diamond cubic Si (space group Fd-3m), substitutional Au atom paired with vanadium in an interstitial position, charge +2, spin 1, about C2v symmetry, nucleus: Si with 4 Si at 2.35 to 2.42 Å and 1 V at 2.77 Å, 2.77 Å from the atom with the most spin, mean of 4 alike by HSE06 (remark: the isotropic part lacks core polarization) => isotropic ²⁹Si hyperfine coupling a -1.33 MHz, axial ²⁹Si hyperfine coupling b (A∥ = a + 2b) -4.11 MHz
3C-SiC, Ag_Si, 3C polytype, charge -1, spin 1, about C3v symmetry, nucleus: Si with 4 C at 1.84 to 1.90 Å, 1.84 Å from the atom with the most spin, mean of 6 alike by r2SCAN on HSE06 geometries (remark: the isotropic part lacks core polarization) => isotropic ²⁹Si hyperfine coupling a 7.61 MHz, axial ²⁹Si hyperfine coupling b (A∥ = a + 2b) -0.27 MHz
alpha-quartz SiO2 (space group P3221), B on Si's site next to interstitial Li, charge +1, spin 1/2, about C1 symmetry, nucleus: Si with 4 O at 1.59 to 1.67 Å, 1.67 Å from the atom with the most spin by r2SCAN on HSE06 geometries (remark: the isotropic part lacks core polarization) => isotropic ²⁹Si hyperfine coupling a 36.0 MHz, axial ²⁹Si hyperfine coupling b (A∥ = a + 2b) -0.67 MHz
zincblende Si0.5Ge0.5, vanadium in an interstitial position, an ordered alloy, charge +1, spin 2, about Td symmetry, nucleus: Si with 4 Ge at 2.38 to 2.46 Å and 1 V at 2.51 Å, 2.51 Å from the atom with the most spin, mean of 4 alike by PBEsol on HSE06 geometries (remark: the ground state is unsure; not a gapped ground state in this method; the isotropic part lacks core polarization) => isotropic ²⁹Si hyperfine coupling a 4.88 MHz, axial ²⁹Si hyperfine coupling b (A∥ = a + 2b) 0.53 MHz